First-principles data

ordered AgCd₀.₅Hg₁.₅AlS₄ (C2, #5)
functional: PET-OMat-S (machine-learned potential)
heat of formation: -0.46 eV/atom

Sc₄Pd₂NiZn (R3̄m, #166)
functional: HSE
remark: doubtful: it includes the strain energy of another functional's geometry
heat of formation: -0.74 eV/atom

W₂Fe₃Si (P6₃/mmc, #194)
functional: MACE-MPA-0 (machine-learned potential)
heat of formation: -0.26 eV/atom

LaScVAsO₈ (I4̄m2, #119)
functional: TPSS
heat of formation: -2.60 eV/atom

Sr2GaTe4 (P21/m)
functional: TM
remark: doubtful: it includes the strain energy of another functional's geometry
heat of formation: -1.10 eV/atom

rhombohedral BiI₃
functional: SCAN+rVV10
heat of formation: -0.69 eV/atom
experiment: formation enthalpy = -150 kJ/mol, or -0.389 eV/atom (298 K)

CaAg₂S₂ (P3̄m1, #164)
functional: LDA
heat of formation: -0.99 eV/atom

ordered Sr₀.₇₅Ca₀.₂₅PdAg (Pmm2, #25)
functional: GGA-PBEsol
heat of formation: -0.47 eV/atom

Ni₃Cu₄ (R3m, #160)
functional: PET-OMat-S (machine-learned potential)
heat of formation: 0.01 eV/atom

CuP₄ (P2₁/c, #14)
functional: r²SCAN
heat of formation: -0.05 eV/atom

YNi2In (P63/mmc)
functional: r²SCAN
heat of formation: -0.41 eV/atom

AuSb₂S₂ (P2₁/m, #11), two-dimensional crystal, 1-layer
functional: r2SCAN+rVV10
heat of formation: -0.06 eV/atom

Sc₆Bi₃SbTe₂ (C2, #5)
functional: GGA-PBEsol
heat of formation: -0.94 eV/atom

Mg2AgInS4 (I-42m)
functional: rMS-RPBEl
heat of formation: -0.88 eV/atom

Be₃CuSe₂Te₂ (C2, #5)
functional: vdW-DF-cx
remark: doubtful: it includes the strain energy of another functional's geometry
heat of formation: -0.40 eV/atom

HfTi₂Mn₈Zn (P3m1, #156)
functional: PET-OMat-S (machine-learned potential)
heat of formation: -0.22 eV/atom

NbCoAl (Pnma, #62)
functional: r²SCAN
heat of formation: -0.31 eV/atom

Rb₂CdZn₂O₄ (C2/m, #12)
functional: GAM
remark: doubtful: it includes the strain energy of another functional's geometry
heat of formation: -1.07 eV/atom

Cs₂ZnCl₅ (P4/mmm, #123)
functional: GGA-PBEsol
heat of formation: -1.40 eV/atom

Cs₂GeCl₅Br (I4mm, #107)
functional: GGA-PBEsol
heat of formation: -1.47 eV/atom

ordered Cs₀.₅Rb₁.₅NaAs (P3m1, #156)
functional: r²SCAN
heat of formation: -0.47 eV/atom

Cu8GaGe2 (Immm)
functional: r²SCAN
heat of formation: 0.02 eV/atom

WMo2SnS8 (Pm), sheet, 1 layer
functional: mBEEF
remark: doubtful: it includes the strain energy of another functional's geometry
heat of formation: -0.53 eV/atom

Nb₃C (Pmmn, #59)
functional: LDA
remark: doubtful: it includes the strain energy of another functional's geometry
heat of formation: -0.31 eV/atom

MgScNi (P6̄2m, #189)
functional: r2SCAN+rVV10
heat of formation: -0.22 eV/atom

Ta₂NbV₃Ge₄ (Amm2, #38)
functional: r²SCAN
heat of formation: -0.31 eV/atom

Ba₄Pt₄In₂SnPbGe₈ (I4mm, #107)
functional: MACE-MPA-0 (machine-learned potential)
heat of formation: -0.58 eV/atom

Be8Se7O (P3m1)
functional: r²SCAN
heat of formation: -1.05 eV/atom

ordered Sn₀.₂₅Ge₀.₇₅Se₀.₃₇₅Te₀.₆₂₅ (Pm, #6)
functional: AM05
heat of formation: -0.20 eV/atom

ZrNi₂Sn (Fm3̄m, #225)
functional: r²SCAN
heat of formation: -0.51 eV/atom

Cr₅Ir₄ (I4/mmm, #139)
functional: MACE-MPA-0 (machine-learned potential)
heat of formation: -0.06 eV/atom

LaRh₂NiGa₄ (R3̄m, #166)
functional: GGA-PBEsol
heat of formation: -0.64 eV/atom